Simulation summary

When near-interfacial V_O defect containing 2 added H atoms, a-Al$_{2}$O$_{3}$ on a-SiO$_{2}$ (1.2 Å into the amorphous Al2O3 from interface 1) is calculated with HISS (remark: one site in one model; a metastable level in HSE06; the defect moves or rebonds away from this site; a nearby site is lower; a lower state of another sort isn't counted; the same calculation in HSE06 missed its lab check), the (+1/0) charge transition level above the a-Al$_{2}$O$_{3}$ VBM is 2.11 eV.